Calculated properties

Task: estimate the r2SCAN+rVV10 result for Rb3GeTe3 (C2/c).
Answer: V/N 39.7 Å3/atom